Computed values

When P on Si's site at the Si core of the basal 90° Shockley partial in SiC (space group P63mc) (4H polytype, Burgers vector 1/3⟨1-100⟩, line along ⟨11-20⟩, glide plane (0001), core structure: glide set, with the double-period reconstruction, one defect per 12.3 Å of line) is calculated with r²SCAN, the nearest-neighbour distance of P in the bulk, charge state +1 is 1.82 Å and the q_Löwdin(P), bulk, defect charge +1 is 1.30 e.

When P on As's site at the antiphase boundary on (110) in AlAs (space group F-43m) (after sliding sideways from the ideal structure, charge 0) is calculated with r²SCAN, the nearest-neighbour distance of P at the site closest to the fault plane is 2.367 Å, the P nearest-neighbour distance far from the fault plane is 2.4 Å and the V_rel (far from the fault) is -5.0 Å³.